At the binary-encounter-Bethe (BEB) theory on Hartree-Fock orbitals with an ωB97M-V threshold level, gaseous ReF6 (name: rhenium hexafluoride) (remark: not checked against measurements; Hartree-Fock's electronic state may differ from DFT's) shows a peak total electron-impact ionisation cross-section of 8.66 Å² and a peak position of the electron-impact ionization cross section of 130 eV.
According to binary-encounter-Bethe (BEB) theory on Hartree-Fock orbitals with an ωB97M-V threshold, gaseous HfCl(NH2)2 (name: diamidochlorohafnium) (remark: not checked against measurements; Hartree-Fock's electronic state may differ from DFT's) has a peak total electron-impact ionisation cross-section of 12.9 Å² and a peak position of the electron-impact ionization cross section of 70 eV.